Relaxed structures from a DFT study of Pt on Si's site at the Frank partial of vacancy type in Si (Fd-3m)

They can include metastable forms and reference structures, such as a clean host or a free molecule. Learned potentials proposed many of the starting structures, and made any amorphous part.

The defect in the dipole's cell (PtSi615), relaxed in r2SCAN:
616
Lattice="21.269 -20.057 -2.2998 19.0102 20.057 1.6686 0 0 15.3992" pbc="T T T"
Si 34.03 -6.049 -0.58
Si 34.031 -3.652 -0.594
Si 29.588 -3.146 -0.605
Si 36.266 -2.79 -0.606
Si 29.71 -10.594 -0.453
Si 31.851 -7.048 -0.547
Si 27.483 -6.814 -0.458
Si 27.525 -4.443 -0.464
Si 22.988 -13.385 -0.361
Si 23.02 -11.033 -0.369
Si 25.251 -10.161 -0.402
Si 25.286 -7.803 -0.408
Si 20.728 -7.304 -0.366
Si 20.726 -4.997 -0.366
Si 16.349 -4.169 -0.352
Si 22.926 -4.22 -0.383
Si 18.614 -1.135 -0.383
Si 18.422 -17.279 -0.324
Si 20.699 -16.525 -0.339
Si 20.73 -14.174 -0.336
Si 16.153 -13.335 -0.289
Si 16.181 -10.971 -0.289
Si 18.465 -10.349 -0.328
Si 18.488 -8.03 -0.341
Si 14.016 -6.881 -0.294
Si 14.041 -4.545 -0.335
Si 22.742 -1.942 -0.318
Si 24.843 -1.109 -0.283
Si 11.75 -9.721 -0.186
Si 11.728 -7.33 -0.16
Si 7.359 -6.049 -0.081
Si 24.793 1.157 -0.13
Si 7.394 -3.631 -0.041
Si 9.665 -2.883 -0.047
Si 2.819 -0.378 0.048
Si 0.569 0.394 0.03
Si 27.069 1.417 0.004
Si 7.318 0.442 0.131
Si 9.556 -0.346 0.242
Si 30.602 0.373 1.138
Si 32.886 -2.874 1.332
Si 13.191 -1.362 1.266
Si 32.867 -0.437 1.255
Si 39.695 -0.38 1.313
Si 37.444 0.393 1.295
Si 30.708 -6.31 1.381
Si 30.702 -3.874 1.353
Si 15.47 -1.137 1.42
Si 30.522 2.87 1.424
Si 32.814 3.641 1.408
Si 32.883 6.058 1.432
Si 26.365 -13.256 1.534
Si 26.392 -10.88 1.519
Si 28.573 -9.88 1.479
Si 28.608 -7.49 1.471
Si 24.112 -7.155 1.526
Si 24.118 -4.831 1.529
Si 26.322 -3.958 1.483
Si 15.462 1.128 1.515
Si 28.538 7.35 1.514
Si 28.512 9.739 1.524
Si 21.853 -17.287 1.582
Si 24.114 -16.488 1.571
Si 17.302 -14.129 1.622
Si 24.135 -14.126 1.56
Si 19.581 -13.427 1.593
Si 19.612 -11.088 1.59
Si 21.866 -10.322 1.561
Si 15.08 -10.116 1.642
Si 21.888 -7.99 1.553
Si 15.094 -7.765 1.625
Si 17.387 -7.249 1.587
Si 17.421 -4.95 1.574
Si 19.642 -4.226 1.564
Si 12.971 -3.649 1.588
Si 19.619 -1.921 1.553
Si 26.042 -1.7 1.613
Si 21.757 -1.138 1.607
Si 17.573 1.949 1.593
Si 26.184 4.63 1.632
Si 26.243 6.948 1.614
Si 21.799 10.363 1.65
Si 24.078 10.991 1.619
Si 24.093 13.351 1.628
Si 12.802 -10.687 1.719
Si 21.83 1.158 1.717
Si 23.919 4.126 1.671
Si 17.365 4.225 1.675
Si 12.779 4.415 1.734
Si 19.561 5.005 1.67
Si 19.549 7.312 1.674
Si 14.994 7.801 1.711
Si 21.784 8.044 1.652
Si 15.024 10.161 1.715
Si 17.25 11.04 1.687
Si 17.28 13.393 1.688
Si 19.535 14.187 1.666
Si 19.562 16.538 1.676
Si 21.836 17.295 1.666
Si 8.414 -6.993 1.828
Si 10.659 -6.366 1.789
Si 10.667 -3.947 1.835
Si 12.803 6.793 1.751
Si 10.561 10.6 1.77
Si 3.977 -3.546 1.915
Si 6.249 -2.799 1.902
Si 24.019 1.838 1.924
Si 3.991 2.803 1.946
Si 10.695 3.146 1.93
Si 6.228 3.662 1.934
Si 6.237 6.057 1.907
Si 8.416 7.057 1.873
Si 6.199 -0.385 2.031
Si 27.397 0.189 2.024
Si 3.959 0.41 1.984
Si 10.577 0.681 2.225
Si 29.545 -0.576 3.07
Si 12.625 -0.111 3.135
Si 34.045 -3.664 3.245
Si 36.276 -2.792 3.237
Si 36.3 -0.397 3.203
Si 34.058 0.397 3.168
Si 31.857 -7.056 3.296
Si 34.036 -6.057 3.265
Si 29.527 -3.122 3.27
Si 34 2.814 3.297
Si 36.276 3.563 3.274
Si 29.711 -10.595 3.399
Si 25.248 -10.166 3.45
Si 25.28 -7.809 3.445
Si 27.467 -6.812 3.411
Si 27.495 -4.44 3.421
Si 16.464 -1.9 3.365
Si 14.253 1.584 3.436
Si 29.355 3.754 3.41
Si 29.524 6.297 3.408
Si 31.786 6.966 3.364
Si 18.424 -17.279 3.521
Si 20.7 -16.525 3.509
Si 20.73 -14.175 3.512
Si 22.988 -13.387 3.489
Si 23.019 -11.035 3.48
Si 18.481 -10.327 3.518
Si 18.511 -8.003 3.507
Si 20.756 -7.261 3.481
Si 20.776 -4.941 3.479
Si 14.04 -4.545 3.514
Si 16.347 -4.169 3.496
Si 22.986 -4.128 3.462
Si 22.867 -1.819 3.522
Si 18.605 -1.134 3.464
Si 24.972 -0.898 3.487
Si 18.583 1.165 3.519
Si 25.167 10.135 3.539
Si 27.444 10.676 3.468
Si 16.17 -13.318 3.552
Si 16.196 -10.953 3.557
Si 14.017 -6.88 3.554
Pt 25.725 1.36 3.579
Si 20.729 1.933 3.584
Si 26.95 3.607 3.613
Si 13.98 3.865 3.635
Si 20.664 4.241 3.586
Si 16.167 4.817 3.609
Si 22.876 4.971 3.586
Si 16.162 7.144 3.628
Si 22.884 7.268 3.572
Si 25.165 7.796 3.553
Si 18.387 7.995 3.604
Si 18.403 10.327 3.607
Si 13.881 10.88 3.645
Si 20.656 11.1 3.582
Si 13.907 13.257 3.637
Si 20.682 13.44 3.586
Si 16.133 14.134 3.615
Si 22.958 14.148 3.562
Si 16.152 16.498 3.612
Si 18.41 17.3 3.603
Si 11.753 -9.717 3.658
Si 11.729 -7.327 3.687
Si 11.667 7.489 3.688
Si 11.701 9.879 3.686
Si 7.359 -6.049 3.769
Si 7.394 -3.631 3.809
Si 9.665 -2.883 3.803
Si 9.549 3.894 3.849
Si 9.558 6.324 3.798
Si 2.817 -0.378 3.897
Si 0.567 0.393 3.876
Si 7.366 2.878 3.863
Si 7.317 0.442 3.982
Si 28.188 1.359 3.99
Si 9.555 -0.345 4.092
Si 30.798 0.336 5.032
Si 13.191 -1.363 5.117
Si 33.01 -0.462 5.089
Si 37.445 0.393 5.14
Si 30.718 -6.322 5.221
Si 30.725 -3.892 5.171
Si 32.917 -2.89 5.171
Si 39.695 -0.379 5.161
Si 32.861 3.659 5.236
Si 28.573 -9.88 5.332
Si 28.611 -7.49 5.323
Si 26.283 -3.831 5.337
Si 15.47 -1.138 5.269
Si 24.125 1.917 5.295
Si 30.592 2.864 5.256
Si 32.902 6.075 5.263
Si 28.543 7.359 5.339
Si 21.853 -17.285 5.432
Si 24.113 -16.488 5.421
Si 24.135 -14.125 5.411
Si 19.584 -13.422 5.44
Si 26.364 -13.256 5.385
Si 19.616 -11.082 5.438
Si 26.392 -10.879 5.37
Si 21.87 -10.313 5.408
Si 21.895 -7.978 5.402
Si 17.403 -7.233 5.434
Si 24.118 -7.132 5.372
Si 17.437 -4.934 5.417
Si 24.118 -4.802 5.385
Si 19.658 -4.21 5.405
Si 12.972 -3.65 5.438
Si 19.648 -1.904 5.384
Si 21.791 -1.117 5.434
Si 15.464 1.127 5.367
Si 21.923 1.182 5.429
Si 17.576 1.948 5.438
Si 28.516 9.745 5.378
Si 17.305 -14.125 5.468
Si 15.107 -10.09 5.49
Si 15.111 -7.744 5.473
Si 26.095 -1.51 5.47
Si 17.367 4.225 5.521
Si 23.918 4.186 5.528
Si 19.563 5.006 5.511
Si 26.255 6.956 5.483
Si 19.549 7.313 5.524
Si 21.786 8.043 5.502
Si 21.799 10.362 5.501
Si 17.25 11.041 5.537
Si 24.078 10.992 5.473
Si 17.279 13.393 5.537
Si 24.093 13.351 5.48
Si 19.534 14.188 5.516
Si 19.561 16.538 5.524
Si 21.835 17.296 5.515
Si 12.833 -10.643 5.566
Si 10.659 -6.366 5.638
Si 12.778 4.416 5.585
Si 26.185 4.646 5.559
Si 12.803 6.795 5.601
Si 14.993 7.802 5.562
Si 15.023 10.162 5.565
Si 10.563 10.596 5.617
Si 8.414 -6.991 5.679
Si 10.667 -3.947 5.685
Si 8.416 7.057 5.725
Si 3.976 -3.546 5.765
Si 6.249 -2.798 5.752
Si 3.959 0.41 5.834
Si 3.991 2.803 5.796
Si 10.694 3.147 5.781
Si 6.228 3.662 5.785
Si 6.237 6.057 5.757
Si 6.199 -0.385 5.882
Si 27.81 0.042 5.955
Si 10.576 0.681 6.075
Si 29.804 -0.746 6.896
Si 12.624 -0.111 6.985
Si 34.097 0.399 7.036
Si 31.859 -7.056 7.146
Si 34.038 -6.058 7.12
Si 34.049 -3.665 7.101
Si 29.62 -3.18 7.119
Si 36.281 -2.792 7.089
Si 36.328 -0.397 7.066
Si 34.014 2.815 7.14
Si 36.286 3.566 7.123
Si 29.711 -10.596 7.25
Si 27.467 -6.77 7.244
Si 16.483 -1.893 7.208
Si 29.62 3.977 7.208
Si 29.616 6.401 7.242
Si 31.861 7.024 7.208
Si 22.989 -13.381 7.337
Si 23.022 -11.027 7.329
Si 25.251 -10.153 7.297
Si 25.285 -7.791 7.292
Si 20.737 -7.292 7.332
Si 20.735 -4.984 7.331
Si 27.496 -4.38 7.252
Si 16.356 -4.162 7.341
Si 22.933 -4.204 7.32
Si 18.63 -1.13 7.301
Si 18.66 1.17 7.327
Si 14.252 1.584 7.284
Si 27.442 10.679 7.318
Si 18.429 -17.276 7.374
Si 20.703 -16.522 7.36
Si 20.732 -14.171 7.361
Si 16.177 -13.321 7.405
Si 16.194 -10.958 7.408
Si 18.477 -10.338 7.369
Si 18.498 -8.019 7.357
Si 14.023 -6.874 7.403
Si 14.047 -4.539 7.363
Si 22.78 -1.922 7.363
Si 24.884 -1.075 7.394
Si 24.885 1.197 7.428
Si 20.828 1.941 7.358
Si 27.314 3.691 7.426
Si 20.646 4.24 7.437
Si 22.848 4.962 7.444
Si 22.891 7.263 7.421
Si 25.17 7.802 7.409
Si 25.166 10.14 7.396
Si 20.655 11.101 7.432
Si 20.681 13.44 7.437
Si 22.957 14.149 7.413
Si 11.759 -9.711 7.509
Si 11.733 -7.322 7.537
Si 13.982 3.865 7.483
Si 16.17 4.816 7.457
Si 16.163 7.143 7.478
Si 11.667 7.489 7.539
Si 18.387 7.994 7.453
Si 11.701 9.879 7.536
Si 18.403 10.327 7.457
Si 13.882 10.88 7.497
Si 13.907 13.257 7.489
Si 16.134 14.134 7.466
Si 16.153 16.498 7.461
Si 18.411 17.3 7.453
Si 7.359 -6.047 7.62
Si 9.558 6.324 7.649
Si 7.394 -3.63 7.66
Si 9.665 -2.882 7.652
Si 2.816 -0.377 7.747
Si 0.566 0.394 7.726
Si 27.156 1.39 7.727
Si 7.365 2.878 7.714
Si 9.548 3.893 7.7
Si 7.318 0.442 7.834
Si 9.558 -0.345 7.945
Si 30.769 0.355 8.836
Si 32.992 -0.435 8.937
Si 30.748 -3.915 9.046
Si 32.92 -2.875 9.025
Si 13.199 -1.361 8.964
Si 39.704 -0.378 9.017
Si 37.459 0.396 9.003
Si 30.725 -6.336 9.081
Si 15.479 -1.138 9.111
Si 30.612 2.904 9.096
Si 32.879 3.654 9.086
Si 32.913 6.075 9.118
Si 26.363 -13.253 9.233
Si 26.39 -10.876 9.217
Si 28.568 -9.871 9.174
Si 28.604 -7.476 9.162
Si 24.121 -7.132 9.226
Si 24.122 -4.804 9.235
Si 26.303 -3.838 9.203
Si 19.63 -1.917 9.239
Si 15.494 1.127 9.194
Si 28.553 7.358 9.195
Si 28.52 9.747 9.224
Si 21.849 -17.285 9.286
Si 24.111 -16.487 9.273
Si 17.309 -14.124 9.323
Si 24.133 -14.124 9.26
Si 19.587 -13.422 9.293
Si 19.617 -11.083 9.289
Si 21.871 -10.313 9.259
Si 15.105 -10.094 9.341
Si 21.894 -7.98 9.253
Si 15.107 -7.748 9.323
Si 17.397 -7.24 9.285
Si 17.424 -4.942 9.269
Si 19.642 -4.223 9.26
Si 12.974 -3.648 9.287
Si 26.076 -1.54 9.349
Si 21.774 -1.144 9.29
Si 21.752 1.157 9.338
Si 17.615 1.945 9.253
Si 26.264 6.914 9.317
Si 24.076 10.996 9.325
Si 24.092 13.355 9.332
Si 12.831 -10.645 9.418
Si 23.894 1.925 9.385
Si 17.363 4.218 9.371
Si 23.945 4.197 9.357
Si 12.78 4.414 9.434
Si 26.249 4.577 9.354
Si 19.555 5.001 9.365
Si 19.552 7.309 9.371
Si 14.995 7.8 9.412
Si 21.789 8.04 9.35
Si 15.024 10.16 9.416
Si 21.799 10.36 9.352
Si 17.251 11.04 9.388
Si 17.279 13.393 9.387
Si 19.534 14.186 9.368
Si 19.562 16.538 9.375
Si 21.834 17.297 9.365
Si 8.415 -6.992 9.527
Si 10.661 -6.365 9.488
Si 10.669 -3.946 9.534
Si 12.804 6.793 9.451
Si 10.564 10.596 9.467
Si 3.974 -3.543 9.616
Si 6.247 -2.797 9.602
Si 3.988 2.803 9.647
Si 10.697 3.145 9.63
Si 6.226 3.662 9.635
Si 6.236 6.056 9.608
Si 8.416 7.056 9.575
Si 6.196 -0.384 9.732
Si 27.7 0.146 9.719
Si 3.954 0.41 9.686
Si 10.589 0.68 9.927
Si 29.715 -0.676 10.677
Si 12.647 -0.102 10.832
Si 29.591 -3.145 10.947
Si 36.282 -2.791 10.94
Si 36.321 -0.396 10.918
Si 34.089 0.403 10.884
Si 31.865 -7.065 11.001
Si 34.039 -6.054 10.969
Si 34.051 -3.658 10.952
Si 34.019 2.818 10.997
Si 36.289 3.568 10.977
Si 29.711 -10.596 11.091
Si 25.25 -10.158 11.148
Si 25.284 -7.798 11.143
Si 27.472 -6.786 11.1
Si 27.502 -4.404 11.108
Si 16.468 -1.9 11.06
Si 14.291 1.585 11.126
Si 29.613 3.976 11.061
Si 29.617 6.397 11.099
Si 31.861 7.021 11.06
Si 18.416 -17.278 11.233
Si 20.695 -16.524 11.215
Si 20.728 -14.174 11.215
Si 22.987 -13.384 11.189
Si 23.02 -11.032 11.18
Si 18.473 -10.343 11.22
Si 18.493 -8.024 11.208
Si 20.733 -7.298 11.183
Si 20.729 -4.992 11.182
Si 14.04 -4.545 11.214
Si 16.346 -4.169 11.194
Si 22.929 -4.213 11.169
Si 22.76 -1.933 11.227
Si 18.611 -1.136 11.155
Si 18.581 1.164 11.207
Si 25.174 7.781 11.245
Si 25.17 10.126 11.235
Si 27.445 10.676 11.166
Si 16.172 -13.325 11.257
Si 16.19 -10.962 11.259
Si 14.018 -6.88 11.254
Si 24.864 -1.1 11.273
Si 20.724 1.936 11.26
Si 27.309 3.686 11.288
Si 13.984 3.861 11.333
Si 20.656 4.241 11.283
Si 16.168 4.809 11.307
Si 22.869 4.964 11.284
Si 16.165 7.138 11.327
Si 22.888 7.262 11.274
Si 18.39 7.991 11.303
Si 18.402 10.325 11.308
Si 13.883 10.879 11.347
Si 20.656 11.095 11.284
Si 13.91 13.256 11.341
Si 20.681 13.437 11.288
Si 16.135 14.134 11.316
Si 22.955 14.152 11.263
Si 16.155 16.498 11.313
Si 18.412 17.301 11.304
Si 11.755 -9.716 11.361
Si 11.729 -7.326 11.388
Si 24.849 1.165 11.371
Si 11.667 7.488 11.388
Si 11.703 9.878 11.385
Si 7.359 -6.048 11.468
Si 7.394 -3.631 11.508
Si 9.667 -2.884 11.502
Si 9.55 3.891 11.548
Si 9.56 6.321 11.497
Si 2.814 -0.376 11.602
Si 0.562 0.395 11.586
Si 27.12 1.393 11.589
Si 7.366 2.877 11.562
Si 7.32 0.441 11.679
Si 9.559 -0.346 11.79
Si 30.716 0.361 12.666
Si 13.2 -1.359 12.815
Si 32.95 -0.43 12.772
Si 30.72 -6.324 12.921
Si 30.733 -3.893 12.878
Si 32.908 -2.869 12.869
Si 39.687 -0.378 12.874
Si 37.433 0.394 12.864
Si 32.869 3.652 12.939
Si 28.575 -9.885 13.021
Si 28.616 -7.497 13.006
Si 15.478 -1.139 12.969
Si 30.598 2.907 12.951
Si 32.907 6.072 12.973
Si 28.547 7.354 13.05
Si 21.853 -17.286 13.133
Si 24.113 -16.488 13.121
Si 24.135 -14.125 13.11
Si 19.577 -13.428 13.145
Si 26.364 -13.256 13.083
Si 19.611 -11.089 13.141
Si 26.392 -10.88 13.067
Si 21.867 -10.319 13.11
Si 21.89 -7.986 13.104
Si 17.391 -7.245 13.136
Si 24.117 -7.14 13.075
Si 17.418 -4.947 13.121
Si 24.118 -4.813 13.083
Si 19.636 -4.23 13.111
Si 26.304 -3.858 13.056
Si 12.973 -3.648 13.137
Si 19.61 -1.924 13.093
Si 21.75 -1.152 13.149
Si 15.485 1.126 13.072
Si 28.517 9.743 13.075
Si 17.295 -14.131 13.178
Si 15.098 -10.1 13.192
Si 15.102 -7.754 13.174
Si 26.063 -1.568 13.208
Si 21.711 1.148 13.21
Si 17.602 1.944 13.151
Si 17.364 4.218 13.221
Si 23.933 4.19 13.215
Si 26.232 4.587 13.205
Si 19.557 5 13.21
Si 26.256 6.918 13.168
Si 19.552 7.308 13.224
Si 21.79 8.029 13.21
Si 21.801 10.352 13.204
Si 17.25 11.04 13.238
Si 24.077 10.991 13.165
Si 17.278 13.393 13.239
Si 24.093 13.351 13.176
Si 19.533 14.188 13.217
Si 19.559 16.539 13.227
Si 21.833 17.297 13.217
Si 12.825 -10.652 13.27
Si 10.659 -6.368 13.339
Si 23.844 1.919 13.286
Si 12.78 4.413 13.283
Si 12.804 6.792 13.3
Si 14.994 7.799 13.26
Si 15.023 10.16 13.267
Si 10.566 10.59 13.319
Si 8.413 -6.993 13.376
Si 10.668 -3.947 13.385
Si 8.416 7.056 13.42
Si 3.977 -3.547 13.464
Si 6.249 -2.799 13.451
Si 3.961 0.41 13.534
Si 3.991 2.804 13.496
Si 10.695 3.144 13.48
Si 6.228 3.663 13.483
Si 6.236 6.057 13.455
Si 6.201 -0.385 13.58
Si 27.669 0.131 13.57
Si 10.578 0.679 13.774
Si 29.681 -0.679 14.523
Si 12.628 -0.111 14.682
Si 36.273 -0.395 14.777
Si 34.016 0.395 14.751
Si 36.265 3.561 14.835
Si 16.47 -1.899 14.917
Si 33.981 2.812 14.863
Si 29.592 3.975 14.921
Si 31.849 7.014 14.914
Si 14.255 1.584 14.982
Si 29.603 6.395 14.958
Si 27.441 10.676 15.017
Si 18.619 1.164 15.091
Si 27.284 3.706 15.14
Si 20.642 4.237 15.135
Si 22.852 4.937 15.147
Si 22.889 7.243 15.135
Si 25.164 7.795 15.091
Si 25.165 10.135 15.081
Si 20.655 11.101 15.13
Si 20.682 13.44 15.135
Si 22.958 14.147 15.111
Si 20.774 1.935 15.167
Si 13.983 3.865 15.183
Si 16.171 4.815 15.158
Si 16.163 7.142 15.177
Si 11.667 7.488 15.239
Si 18.387 7.993 15.153
Si 11.701 9.878 15.239
Si 18.403 10.326 15.156
Si 13.88 10.881 15.198
Si 13.905 13.26 15.193
Si 16.132 14.135 15.168
Si 16.149 16.5 15.168
Si 18.407 17.301 15.157
Si 9.557 6.325 15.346
Si 7.366 2.878 15.412
Si 9.548 3.894 15.398
